LAK on r2SCAN geometries predicts that an O atom (bonded to 2 Ga and 1 Zn at 1.82 to 2.01 Å) in a-InGaZnO4 at a low density of 5.53 g/cm³ (defect-free quenched configuration #7) (remark: such values missed their lab check; a learned potential made the glass) has a C_Q (e²qQ/h) of ¹⁷O of 5.36 MHz.